| Compound | Symmetry | Functional | Result |
|---|---|---|---|
| chalcopyrite BeSiAs₂ | - | r2SCAN | electron effective mass in the ab plane 0.37 m0; electron effective mass along the c axis 0.30 m0 |
| C₁₂H₈F₂OS | P-1 | r²SCAN+rVV10 | electron mass 24° off the a-axis 4.0 m0; conduction-band effective mass at 10° from [111] 4.9 m0; conduction-band effective mass at 7° from [01−1] 14 m0 |